formula  space group  theory  interband ε2 at 0.5 eV  interband ε2 at 0.75 eV  interband ε2 at 1 eV  interband ε2 at 1.25 eV  interband ε2 at 1.5 eV  interband ε2 at 2 eV
Sr2Pt3CuSb4  P-4m2  r²SCAN  53  38  25  22  16  8.1